Compound & Space group & Case & Theory & Ionisation energy [eV] \\
\hline
InS & - & P substituting for S in a sheet, 12.5% P & DFT (PBEsol) & 5.9 \\
SnHgCO & #160 & (11-20) surface plane, film thickness 14.5 Å & DFT (PBE) & 5.3 \\
rock-salt NaF & Fm-3m & (001) surface, 11.4 Å film & DFT (r2SCAN) & 7.2 \\
ordered Sc0.5Al0.5N & #33 & (010) surface plane, film thickness 3.4 Å & r²SCAN+rVV10 & 4.5 \\